DFT results

r2SCAN gives C substituting for Si at the (101) twin boundary in C54 TiSi2 (one solute atom per 0.80 nm², with a the shortest axis and c the longest) (remark: not checked against measurements; the solute relaxes over 1 Å off that site) a segregation energy from a substitutional site in bulk TiSi2 (negative if bound) (most stable site) of -1.58 eV.